{"formula": "HfZr2TiS2O6", "sg": "C2", "xc": "SCAN", "remark": "doubtful: it includes the strain energy of another functional's geometry", "energy of mixing from HfZr2TiO8 and HfZr2TiS8 in the C222 structure [meV/atom]": 232.3}